compound  space group  system  functional  result  measured
Sr4HfO6  #167  -  HSE06 hybrid DFT  calculated band gap 5.37 eV  -
Ti2VO4  #43  -  HSEsol  formation energy -2.95 eV/atom  -
Sr7Zr(BO3)6  #148  -  the RPA on formation and cohesion (on r2SCAN's orbitals)  cohesive energy by the RPA 6.10 eV per atom  -
neodymium orthoborate  #2  -  r2SCAN meta-GGA  formation energy -3.29 eV/atom  -
berndtite (tin disulfide)  #164  -  AFQMC on cohesion (against r2SCAN+rVV10)  correction by AFQMC to the cohesive energy -0.08 eV per atom  -
Ba2Mg3H10  #12  (11-2) face  r2SCAN meta-GGA  surface energy 0.54 J/m2  -
C2SF6  P21/m  -  r2SCAN+rVV10  volume 13.0 Å³/atom  -
triiron aluminide  #225  -  OFR2  net magnetic moment 1.52 μB/atom  saturation moment per atom = 1.3 μB
SrCaSn  #62  (102) face  r2SCAN meta-GGA  surface energy 0.73 J/m2  -
LaPd2ZnAl  #129  -  r2SCAN meta-GGA  formation energy -0.79 eV/atom  -
Y2SeS2  #71  -  HSE06 hybrid DFT  calculated band gap 2.75 eV  -
BiSb3Se6  P21/m  -  HSE06 hybrid DFT  calculated band gap 0.83 eV  -